Calculated properties

| compound | symmetry | case | theory | calculated maximum bandgap in the neighbourhood of the Fermi energy [eV] | calculated gap between the highest occupied and lowest unoccupied levels [eV] |
|---|---|---|---|---|---|
| Ge2HfO8Sn | C2 | neutral Hf-on-Ge antisite (site 1 of 2), 24-atom cell | HSE06@PBE | 4.574 | 4.574 |